DFT results

[a dielectric-dependent hybrid + SOC] SrZr0.25Sn0.75O3/Ba0.5Pb0.5TiO3 on Ba0.5Pb0.5TiO3(001): hole barrier from the first layer into the second = -1.58 eV, calculated first layer's gap = 5.67 eV, calculated second layer's gap = 2.55 eV
[HSE06 + SOC] Ge/Hg0.125Zn0.875S0.0625Se0.9375 on Ge(110): hole barrier from the first layer into the second = 1.29 eV, calculated first layer's gap = 0.716 eV, calculated second layer's gap = 1.88 eV
[HSE06 + SOC] interface of Ge with ZnSe0.8125S0.1875, coherently strained to (110)-oriented Ge: hole barrier from the first layer into the second = 1.62 eV, calculated first layer's gap = 0.716 eV, calculated second layer's gap = 2.36 eV
[a dielectric-dependent hybrid + SOC] β-Ga2O3/β-Al0.25Ga1.75O3 on β-AlIn0.25Ga0.75O3(001) (remark: this method failed a lab check: barrier for holes): hole barrier from the first layer into the second = 0.0138 eV
[a dielectric-dependent hybrid + SOC] interface of KTaO3 with SrGe0.25Zr0.75O3, coherently strained to (001)-oriented SrSnO3: hole barrier from the first layer into the second = 0.205 eV, calculated first layer's gap = 3.66 eV, calculated second layer's gap = 5.99 eV
[a dielectric-dependent hybrid + SOC] interface of β-Ga0.5Al1.5O3 with β-Ga1.5Al0.5O3, coherently strained to (−201)-oriented β-Ga0.5Al1.5O3 (remark: this method failed a lab check: barrier for holes): hole barrier from the first layer into the second = -0.337 eV
[a dielectric-dependent hybrid + SOC] β-Al0.25Ga1.75O3/β-Al1.25In0.5Ga0.25O3 on β-Al0.25Ga1.75O3(010) (remark: this method failed a lab check: barrier for holes): hole barrier from the first layer into the second = 0.155 eV
[HSE06 + SOC] interface of Ga0.625Al0.375N with Ga0.375Al0.625N, coherently strained to (0001)-oriented GaN (remark: this method failed a lab check: barrier for holes): hole barrier from the first layer into the second = 0.120 eV
[a dielectric-dependent hybrid + SOC] Sr0.5Ca0.5SnO3/YGa0.25In0.75O3 on PbSnO3(001): hole barrier from the first layer into the second = -0.849 eV, calculated first layer's gap = 4.33 eV, calculated second layer's gap = 4.80 eV
[HSE06 + SOC] interface of Hg0.25Mg0.75S0.875Se0.125 with In0.375Ga0.625P0.375Sb0.625, coherently strained to (110)-oriented InP: hole barrier from the first layer into the second = -1.94 eV, calculated first layer's gap = 2.49 eV
[HSE06 + SOC] interface of AlSb0.125As0.875 with ZnSe, coherently strained to (110)-oriented GaAs: hole barrier from the first layer into the second = 0.843 eV, calculated first layer's gap = 1.60 eV, calculated second layer's gap = 2.32 eV
[a dielectric-dependent hybrid + SOC] interface of PbZrO3 with SrSn0.25Zr0.75O3, coherently strained to (001)-oriented PbZrO3: hole barrier from the first layer into the second = 1.28 eV, calculated first layer's gap = 3.49 eV, calculated second layer's gap = 6.14 eV